HSE06 predicts that Fe₆AlGe [P4/mmm, tetragonal] has a frequency of the lowest Γ-point optical mode (negative values denote imaginary frequencies) of 123.2 cm-1.

r²SCAN gives AuSn2 [Pnnm] (+4.5% biaxial strain in the (010) plane, other dimensions held) a frequency of the lowest Γ-point optical mode (negative values denote imaginary frequencies) of 45.26 cm-1.

PBEsol predicts that RbAg₂Cl₃ [Immm, orthorhombic] has a frequency of the lowest Γ-point optical mode (negative values denote imaginary frequencies) of 25.14 cm-1, an average ε∞ of 3.789 and a polarization-averaged long-wavelength refractive index of 1.946.

MACE-MPA-0 (machine-learned potential) gives Na₂HfSeO₆ [R3̄, rhombohedral] a frequency of the lowest Γ-point optical mode (negative values denote imaginary frequencies) of 54.35 cm-1.

r²SCAN gives orthorhombic perovskite potassium niobium oxide a frequency of the lowest Γ-point optical mode (negative values denote imaginary frequencies) of -41.43 cm-1, an average ε∞ of 4.897 and a polarization-averaged long-wavelength refractive index of 2.213. In the lab, it shows an electronic permittivity of 4.5 (single crystal, at 1060 nm, square of refractive index at 1.06 um) and a refractive index of 2.3.

EAM (force field) predicts that TiCu₃ [Fm3̄m, cubic] has a frequency of the lowest Γ-point optical mode (negative values denote imaginary frequencies) of 172.5 cm-1.

r²SCAN gives La₂Sc₃P₄As [Imm2, orthorhombic] (under biaxial strain of +2.4% in the (010) plane) a frequency of the lowest Γ-point optical mode (negative values denote imaginary frequencies) of 42.17 cm-1.

HSE06 predicts that ZrCu₂Cd [Fm3̄m, cubic] has a frequency of the lowest Γ-point optical mode (negative values denote imaginary frequencies) of 133.5 cm-1.

MACE-MPA-0+D3(BJ) (machine-learned potential) predicts that RbNa₂SbO₄ [I4̄2m, tetragonal] has a frequency of the lowest Γ-point optical mode (negative values denote imaginary frequencies) of 98.09 cm-1.

PBEsol predicts that RhAl3 [Cmcm] has a frequency of the lowest Γ-point optical mode (negative values denote imaginary frequencies) of 115.9 cm-1, a λe-ph of 0.247 and an electronic mean free path ℓ at 300 K of 14.89 nm.

r²SCAN gives LiScAlBiO₆ [R3, rhombohedral] (uniaxial ε_[11̄00] = +3%, ε⊥ = 0) a frequency of the lowest Γ-point optical mode (negative values denote imaginary frequencies) of 166.2 cm-1, an average ε∞ of 4.651 and a polarization-averaged long-wavelength refractive index of 2.157.

HSE06 predicts that rutile stannic oxide [P4₂/mnm, tetragonal] (+1.6% uniaxial strain parallel to [110]) has a frequency of the lowest Γ-point optical mode (negative values denote imaginary frequencies) of 136.3 cm-1.

SOGGA gives infinite-layer SrCuO₂ (strained +6.75% in shear between [110] and [001]) a frequency of the lowest Γ-point optical mode (negative values denote imaginary frequencies) of 133.3 cm-1.

r²SCAN+D3(BJ)-ATM gives SrCdO2 [Pnma] (on the lattice of SrZnO2) a frequency of the lowest Γ-point optical mode (negative values denote imaginary frequencies) of 66.52 cm-1, an average ε∞ of 4.441 and a polarization-averaged long-wavelength refractive index of 2.107.

PBEsol gives Pb3CdSeTe3 [Amm2] a frequency of the lowest Γ-point optical mode (negative values denote imaginary frequencies) of 28.31 cm-1.

HSE06 gives La₂Ge₂Se [R3̄m, rhombohedral] (at 4 GPa) a frequency of the lowest Γ-point optical mode (negative values denote imaginary frequencies) of 99.72 cm-1.

HSE06 gives GaSc2AlN4 [Pmmm] a frequency of the lowest Γ-point optical mode (negative values denote imaginary frequencies) of 57.38 cm-1.

HSE06 predicts that CaCuPtSi2 [I-4m2] (-1.2% biaxial strain in the (001) plane) has a frequency of the lowest Γ-point optical mode (negative values denote imaginary frequencies) of 104.5 cm-1.

PBEsol predicts that LaLuO3 [R-3] has a frequency of the lowest Γ-point optical mode (negative values denote imaginary frequencies) of 110.3 cm-1, an orientation-averaged phonon thermal conductivity at 300 K of 5.884 W m⁻¹ K⁻¹, a lattice contribution to the thermal conductivity normal to the c axis at 300 K of 6.240 W m⁻¹ K⁻¹, a phonon thermal conductivity along the c-axis at 300 K of 5.173 W m⁻¹ K⁻¹ and a κl,avg (300 K, no isotope scattering) of 5.885 W m⁻¹ K⁻¹.

SG4 predicts that Zn2Hg2SeTe3 [P3m1] has a frequency of the lowest Γ-point optical mode (negative values denote imaginary frequencies) of 20.16 cm-1.

PBEsol predicts that Y₂RuNi₃ [R3̄m, rhombohedral] has a frequency of the lowest Γ-point optical mode (negative values denote imaginary frequencies) of 111.8 cm-1.

PET-OMat-S (machine-learned potential) predicts that BaFeO₃ [Pm3̄m, cubic] (under biaxial strain of -0.75% in the (001) plane) has a frequency of the lowest Γ-point optical mode (negative values denote imaginary frequencies) of 167.6 cm-1.

PBEsol gives ordered SrS₀.₅Se₀.₅ [P4/mmm, tetragonal] a frequency of the lowest Γ-point optical mode (negative values denote imaginary frequencies) of 73.93 cm-1, an orientation-averaged phonon thermal conductivity at 300 K of 8.084 W m⁻¹ K⁻¹, a lattice contribution to the thermal conductivity normal to the c axis at 300 K of 8.277 W m⁻¹ K⁻¹, a phonon thermal conductivity along the c-axis at 300 K of 7.697 W m⁻¹ K⁻¹ and a κl,avg (300 K, no isotope scattering) of 8.248 W m⁻¹ K⁻¹.

PBEsol predicts that In₃Ga₃N₅As [P3m1, trigonal] has a frequency of the lowest Γ-point optical mode (negative values denote imaginary frequencies) of 17.83 cm-1.